Computed values

Crystal; Symmetry; Case; Method; Remark; Result
LaTe3 (lanthanum tritelluride); Cmcm; -; vdW-DF3-opt2; -; formation enthalpy -1.10 eV/atom
AuCu3-type Pd3Np; -; -; DFT-r2SCAN; -; formation enthalpy -0.72 eV/atom
HfNi2Ge2; I4/mmm; interstitial H; DFT-r2SCAN; -; "interstitial hydrogen binding energy -0.64 eV; relaxation volume Ω_rel of an interstitial hydrogen atom 3.4 Å3; change in total magnetization of the cell upon insertion of one H atom 0.00 Bohr magnetons"
BeCu2SiSe4; I-42m; -; DFT-HSE06; -; computed E_g^dir 1.75 eV
KCs2HF2; I4/mmm; -; r²SCAN+rVV10; -; net magnetization 0.00 μB/atom
LuAlO3 (LuAP); R3c; -; DFT-r2SCAN; -; r2SCAN electronic dielectric constant 3.90
Li3MgTcO6; C2; -; r²SCAN+rVV10; -; net magnetization 0.00 μB/atom
ThBaI6; P-31c; -; r²SCAN+rVV10; -; net magnetization 0.00 μB/atom
Na3NbI2F6; P-3; (01-12) surface; r²SCAN+rVV10; -; surface energy σ 0.19 J/m2
CeNiGa2; Cmmm; -; BEEF-vdW; -; "crystallographic density D_x 7.18 g/cm3; D(E_F) 1.67 per eV per atom"
SnS containing 10^19.7 Na atoms/cm³, grown at 400 °C and anion richness 1 (0 = anion-poor, 1 = anion-rich); -; -; HSE (33% exact exchange) defect energies in mass action; in holes, at the solubility limit; log10 doping limit (cm⁻³) 19.45
AuLiNa; Pnma; -; DFT-r2SCAN; -; "crystallographic density D_x 6.13 g/cm3; energy above the convex hull of competing phases 43 meV/atom; E_coh 2.36 eV/atom; D(E_F) 0.27 per eV per atom"
As4TeSe5; P21; H_i center; r²SCAN+rVV10, against HSE06's band edges; -; "donor transition level below the conduction band minimum 0.94 eV; acceptor level of interstitial hydrogen above the valence-band maximum 0.92 eV; deepest defect level measured from the nearest band edge 0.92 eV"
Pd4Ba5As4; I-4m2; -; DFT-PBEsol; -; formation enthalpy -0.93 eV/atom
HfO2: the (−111) surface of monoclinic HfO2 with 2 Cl, 2 F and 2 H added, structure b3480a; -; -; PBEsol; -; E − E_start -3.07 eV
RhYTe; F-43m; (110)-oriented surface; band alignment in G0W0 (on r²SCAN's bands); -; "E_vac − E_VBM at the G0W0 level 3.81 eV; EA (G0W0) 3.06 eV"